Computed values

GGA-PBE run on chalcopyrite AgGaS2 (I-42d) finished: density ρ = 4.492 g/cm^3, mean nearest-neighbour (NN) spacing = 2.390 angstrom, a = 5.784 angstrom, lattice parameter c = 10.68 angstrom, mean distance between the sulfur site and the 4 closest atoms = 2.447 angstrom; vs measured: density = 4.7 g/cm³, a = 5.75, c = 10.29 Å (chalcopyrite, 298 K)
DFT-LDA run on rhombohedral Sc2SSeTe (R3m) finished: formation enthalpy = -1.66 eV/atom
SevenNet-l3i5+D3(BJ) (machine-learned potential) run on tetragonal Zn4GeSiO8 (I-4) finished: mean atomic volume = 12.0 Å³ per atom
MACE-MPA-0+D3(BJ) (machine-learned potential) run on tetragonal Ge2SiN4 (I-42d), uniaxial [100] strain of +1.5% finished: mean atomic volume = 10.9 Å³ per atom